First-principles data

Crystal & Case & Method & Remark & Expansion across the wall [pm] \\
\hline
180° domain wall on the (10$\bar{1}$0) plane in wurtzite BN & IDB*, zigzag orientation, biaxial strain ε = +2% in the plane normal to [0001] & r²SCAN+rVV10 & this method missed its lab check & 4 \\
180° domain wall on the (10$\bar{1}$0) plane in wurtzite GaN & IDB*, zigzag orientation, biaxial strain ε = +1% in the plane normal to [0001] & r²SCAN+rVV10 & this method missed its lab check & 5 \\
180° domain wall on the (10$\bar{1}$0) plane in wurtzite AlN & IDB*, zigzag orientation, biaxial strain ε = -3% in the plane normal to [0001] & r²SCAN+rVV10 & this method missed its lab check & 2 \\
180° domain wall on the (21$\bar{3}$0) plane in wurtzite BeO & kinked IDB*, kink spacing 2½ cells, migrating by kink motion, -4% biaxial strain perpendicular to the polar axis & r²SCAN+rVV10 & this method missed its lab check & 2 \\
180° domain wall on the (21$\bar{3}$0) plane in wurtzite AgI & kinked IDB*, kink spacing 2½ cells, migrating by kink motion & r²SCAN+rVV10 & this method missed its lab check & -28 \\